Computed values

Crystal & Space group & System & Functional & Remark & Result \\
\hline
amorphous mixed oxide of indium, gallium and zinc in the atomic proportions 1:3:2 & - & O atom (bonded to 2 In and 2 Zn; 2.36 Å from the defect) at interstitial H (charge -1; as a hydroxyl; nearest metals Zn at 2.3 Å, Zn at 2.4 Å, Ga at 2.6 Å, In at 2.6 Å and In at 3.0 Å) & LAK on r²SCAN geometries & such values missed their lab check; a learned potential made the glass; metals trap two of the electrons, and in HSE06 such forms are almost never as stable as charge +1 & ¹⁷O QCC (C_Q) -1.65 MHz \\
W & Im-3m & ordered alloy with Te on 1 of 16 W sites, neutral W15Te cell of symmetry Pm-3m, in tension along [100], other stresses relaxed & RPBE & - & tensile Cauchy stress σ at a strain of 14% 20.8 GPa; tensile Cauchy stress σ at a strain of 15% 20.7 GPa; tensile Cauchy stress σ at a strain of 16.2% 20.1 GPa; tensile Cauchy stress σ at a strain of 17.5% 18.8 GPa \\
the reaction iPr-dad* → CH3CH(CH3)NCHCH* + CH3CH(CH3)N* on Ni/Si-terminated NiSi(010) (axes b < a < c) & - & iPr-dad: 1,4-diisopropyl-1,4-diazabutadiene & harmonic transition-state theory on r²SCAN+rVV10//rev-vdW-DF2 & the same calculation in rev-vdW-DF2 missed its lab check on barriers & log₁₀ of the forward rate constant k$_f$ (s⁻¹) at 200 °C 6.3; log₁₀ of the forward rate constant k$_f$ (s⁻¹) at 300 °C 7.5; log₁₀ of the forward rate constant k$_f$ (s⁻¹) at 400 °C 8.3; log10 of the backward rate constant in site⁻¹ s⁻¹ at 300 °C and unit coverages -3.8; log10 of the reactive sticking probability at 300 °C 0.0 \\
CuAu-ordered AlAs$_2$Ga & - & point defect Nb$_\text{Ga}$, ordered phase of the alloy & DD-RSH-CAM & - & free-to-bound emission linewidth at room temperature (electron capture in charge state +1) 0.21 eV \\
surface reaction SiH$_3$Cl* → SiH$_2$Cl* + H* on silicon-terminated tetragonal MoSi$_2$(112) precovered with 4.0 N(CH$_3$)$_2$/nm² & - & lateral cell area: 1.24 nm² & RPBE//rev-vdW-DF2 & - & reverse activation barrier from the separately adsorbed products 1.29 eV; transition-state energy relative to the gas-phase reactant 1.57 eV \\
In atom inserted into amorphous Ga$_2$O$_3$ & - & Fermi energy at midgap & PBEsol on r²SCAN geometries & not checked against measurements; a learned potential made the glass & ground-state charge state 3 e \\
oxidation of the Ge–Sn bond in the GeSn cluster model GeF$_3$-SnH$_3$ by HO$_2$⁻ in water & - & stepwise oxidative pathway, 1 M etchant, 3 added explicit waters & ωB97M-V/C-PCM//B3LYP-D4 & this method missed its lab check; no saddle was found, so a constrained structure stands in for it & relative free energy of TS2 at 25 °C (Ge-O bond formation, separated reactants taken as zero) 12.5 kJ mol⁻¹ \\
monoclinic HfO$_2$ & P2$_1$/c, monoclinic & Sn$_\text{Hf}$–Sr$_\text{Hf}$, charge -1, spin 1/2, about C1 symmetry, nucleus: Sr with 7 O at 2.27 to 2.52 Å, part of the defect, 4.45 Å from the atom with the most spin & r²SCAN on HSE06 geometries & this charge is never the stable one & local spin population from Voronoi analysis 0.012 electrons \\